crystal  symmetry  method  L* value  CIE 1976 a* coordinate  b*  C* (CIELAB color)
Ag$_2$Te$_2$Se$_3$  P$\bar{1}$, No. 2  r2SCAN+rVV10  79  0.00  0.00  1
Ba2PdAu  Fm-3m  r²SCAN  75  0.00  -4  4
lanthanum iron cobalt boride LaFeCoB$_2$  I$\bar{4}$m2, No. 119  r²SCAN  72  4  7  8
rhodium zinc silicide Rh$_2$ZnSi  Fm$\bar{3}$m, No. 225  r²SCAN  72  2  -5  5
Mg$_6$Pd$_2$In intermetallic  Immm, No. 71  r²SCAN  91  0.00  3  3
Sc$_8$Co$_2$Ru intermetallic  C2/m, No. 12  r²SCAN  77  -1  -2  2
tantalum telluride TaTe$_3$  Cmcm, No. 63  r2SCAN+rVV10  71  1  -5  5
Ta$_2$FeAl$_3$ intermetallic  P6$_3$/mmc, No. 194  r²SCAN  77  1  0.00  1
Ti$_4$Ir$_5$In intermetallic  P4/mmm, No. 123  r²SCAN  75  -2  -4  5
Na$_3$Sr$_2$YbBiAs$_2$  Amm2, No. 38  r2SCAN+rVV10  65  -2  -6  6
cesium tin bromide Cs$_3$Sn$_4$Br$_{12}$  Im$\bar{3}$m, No. 229  r2SCAN+rVV10  53  -7  -3  7
lanthanum magnesium nickel silicide LaMgNiSi$_2$  I$\bar{4}$m2, No. 119  r²SCAN  73  2  0.00  2
Mg$_4$Pt$_5$Cu intermetallic  P4/mmm, No. 123  r²SCAN  82  1  1  2
ZrPt$_9$Zn$_2$ intermetallic  P4/mmm, No. 123  r²SCAN  83  -4  -4  6
Sr4CaTa3O12  Im-3m  r²SCAN  33  3  -8  9
SrTiTaIr$_2$ intermetallic  I$\bar{4}$m2, No. 119  r²SCAN  71  2  -1  2